Calculated properties

α-cristobalite SiO2(101) with 4.9 single silanols per nm², reaction O-H* + AlBr3 → O-AlBr2* + HBr (first ligand exchange), 1.63 nm² cell; r²SCAN+rVV10; calculated thin-slab E_g including surface states prior to reaction: 6.71 eV; calculated band gap of the thin slab after the reaction step (surface states included, any gas-phase product removed): 5.87 eV